Task: estimate the r2SCAN result for the Ag-Al compound AgAl in Pm.
Answer: lattice constant a 5.597 Å, lattice constant b 2.936 Å, lattice constant c 8.002 Å, density 6.816 g/cm³, mean distance to the nearest neighbour 2.755 Å and β of the conventional cell 91.55 °

Task: estimate the PBEsol result for In2PAs in Fdd2 (remark: doubtful: the gap is so narrow that the bands may be crossed or inverted).
Answer: calculated band gap 0.1 eV